Compound	Space group	System	Theory	Computed band gap [eV]
rhombohedral CdB<sub>2</sub>GeO<sub>6</sub>	R-3, #148	at the lattice parameters of MgB<sub>2</sub>GeO<sub>6</sub>	HISS	7.66
Cd4S2SeTe	R3m	+1.5% uniaxial strain along [1-100], other dimensions held	PBEsol	0.00